crystal; case; functional; remark; result
ligand-exchange equilibrium [In(H2O)6]³⁺ + H2P2O7²⁻ ⇄ [In(H2P2O7)(H2O)5]⁺ + H2O in aqueous medium; ligand, in any protonation state: pyrophosphate; r2SCAN-D4/SMD//B3LYP-D4 with no outer waters; "the same calculation in ωB97M-V/SMD missed its lab check; the method's mean absolute error on like measurements is 8.8 log units"; log10 of the complex formation constant at 25 °C 18.7
conversion of [Ag(H2O)5]⁺ plus C3H4N2 to [Ag(C3H4N2)(H2O)2]⁺ plus 3 H2O in aqueous medium; ligand, in any protonation state: imidazole; ωB97M-V/SMD//B3LYP-D4 with no outer waters; "this method missed its lab check; the method's mean absolute error on like measurements is 8.1 log units; a structure keeps a stray imaginary mode"; "log10 of the complex formation constant at 25 °C 5.5; standard Gibbs free energy of reaction at 25 °C -31.3 kJ mol⁻¹"
complex formation step Cu(HO2)2(H2O)3 + HO2⁻ ⇄ Cu(HO2)3(H2O)2⁻ + H2O in aqueous medium; ligand, in any protonation state: peroxide; ωB97M-V/SMD//B3LYP-D4 with 12 explicit outer waters; "this method missed its lab check; the method's mean absolute error on like measurements is 1.8 log units"; "log10 of the complex formation constant at 25 °C 1.1; standard Gibbs free energy of reaction at 25 °C -6.0 kJ mol⁻¹"
aqueous-phase reaction [Pb(H2O)6]²⁺ + C6H5N3 → [Pb(C6H5N3)(H2O)4]²⁺ + 2 H2O; ligand, in any protonation state: benzotriazole; ωB97M-V/SMD//B3LYP-D4 with 12 explicit outer waters; "this method missed its lab check; the method's mean absolute error on like measurements is 1.8 log units"; "log10 of the complex formation constant at 25 °C 0.9; standard Gibbs free energy of reaction at 25 °C -5.2 kJ mol⁻¹"
[Ga(NH3)(H2O)5]³⁺(aq) + NH3(aq) ⇌ [Ga(NH3)2(H2O)4]³⁺(aq) + H2O; -; PBE0-D3(BJ)/SMD//B3LYP-D4 with 12 explicit outer waters; "the same calculation in ωB97M-V/SMD missed its lab check; the method's mean absolute error on like measurements is 2.2 log units"; log10 of the complex formation constant at 25 °C 4.6
displacement of 3 H2O from [Sr(H2O)9]²⁺(aq) by C5H7O2⁻(aq) to form [Sr(C5H7O2)(H2O)6]⁺(aq); ligand, in any protonation state: acetylacetonate; PBE0-D3(BJ)/SMD//B3LYP-D4 with 12 explicit outer waters; "the same calculation in ωB97M-V/SMD missed its lab check; the method's mean absolute error on like measurements is 2.2 log units"; log10 of the complex formation constant at 25 °C 6.6
[In(H2O)6]³⁺(aq) + C2H3N3(aq) ⇌ [In(C2H3N3)(H2O)5]³⁺(aq) + H2O; ligand, in any protonation state: 1,2,3-triazole; LC-ωPBE-D3(BJ)/SMD//B3LYP-D4 with no outer waters; "the same calculation in ωB97M-V/SMD missed its lab check; the method's mean absolute error on like measurements is 8.8 log units"; log10 of the complex formation constant at 25 °C 3.0
C2H4NO2⁻ binding to [In(H2O)6]³⁺ in water to give [In(C2H4NO2)(H2O)4]²⁺ with release of 2 H2O; ligand, in any protonation state: acetohydroxamate; r2SCAN-D4/SMD//B3LYP-D4 with no outer waters; "the same calculation in ωB97M-V/SMD missed its lab check; the method's mean absolute error on like measurements is 8.8 log units"; log10 of the complex formation constant at 25 °C 23.2
reaction [Co(H2O)6]²⁺ + NO3⁻ ⇌ [Co(NO3)(H2O)5]⁺ + H2O in aqueous solution; ligand, in any protonation state: nitrate; LC-ωPBE-D3(BJ)/SMD//B3LYP-D4 with no outer waters; "the same calculation in ωB97M-V/SMD missed its lab check; the method's mean absolute error on like measurements is 8.8 log units"; log10 of the complex formation constant at 25 °C 1.5
substitution of C6H4N3⁻ for H2O in aqueous [Fe(H2O)6]³⁺ to form [Fe(C6H5N3)(OH)(H2O)4]²⁺; ligand, in any protonation state: benzotriazole; r2SCAN-D4/SMD//B3LYP-D4 with 12 explicit outer waters; "the same calculation in ωB97M-V/SMD missed its lab check; the method's mean absolute error on like measurements is 1.9 log units; a structure keeps a stray imaginary mode"; log10 of the complex formation constant at 25 °C 6.1
reaction [Co(H2O)6]²⁺ + C2H3O2⁻ ⇌ [Co(C2H3O2)(H2O)5]⁺ + H2O in aqueous solution; ligand, in any protonation state: acetate; r2SCAN-D4/SMD//B3LYP-D4 with no outer waters; "the same calculation in ωB97M-V/SMD missed its lab check; the method's mean absolute error on like measurements is 8.8 log units"; log10 of the complex formation constant at 25 °C 8.4
C5H7O2⁻ binding to [La(H2O)9]³⁺ in water to give [La(C5H7O2)(H2O)7]²⁺ with release of 2 H2O; ligand, in any protonation state: acetylacetonate; ωB97M-V/SMD//B3LYP-D4 with no outer waters; "this method missed its lab check; the method's mean absolute error on like measurements is 8.1 log units"; "log10 of the complex formation constant at 25 °C 11.9; standard Gibbs free energy of reaction at 25 °C -67.9 kJ mol⁻¹"